Formula; System; Functional; Remark; Arithmetic mean of the F-Si ICOHP over added F atoms bonded to 1 Si [eV]; Mean fluorine–silicon bond order (ICOBI) for added fluorine bound to 1 Si
initially bare β-Si3N4(10-10), after replacing 0.8 N per nm² by 3 F each; 1.32 nm² cell; r²SCAN+rVV10; "a rebuilt layer, which a real surface needn't reach; from a provisional projection"; -8.89; 0.67